Computed values

* CsPdO6Br in P312, +0.75% biaxial strain in the (11-20) plane: PBEsol+DMFT largest screened d-shell local moment in the paramagnetic phase 0.000 Bohr magnetons, maximum equal-time d-shell moment 1.120 Bohr magnetons
* orthorhombic Fe3Zn in Immm: PBEsol+DMFT largest screened d-shell local moment in the paramagnetic phase 1.703 Bohr magnetons, maximum equal-time d-shell moment 2.292 Bohr magnetons
* monoclinic NbPt4Se10 in C2/m: PBEsol+DMFT largest screened d-shell local moment in the paramagnetic phase 0.419 Bohr magnetons, maximum equal-time d-shell moment 1.723 Bohr magnetons, quasi-particle mass in units of the bare band mass 1.213
* MgMnTeO6 in P312, at 8 GPa: PBEsol+DMFT (remark: not the ground state) largest screened d-shell local moment in the paramagnetic phase 2.930 Bohr magnetons, maximum equal-time d-shell moment 3.133 Bohr magnetons